First-principles data

Crystal, Space group, Functional, Interband contribution to ε2 at 3 eV, Interband contribution to ε2 at 5 eV
CrNi6Al, P4/mmm, r2SCAN meta-GGA, 14, 6.0
monoclinic Sc4Ni2In5 intermetallic, "P2/m, #10", r2SCAN meta-GGA, 14, 8.3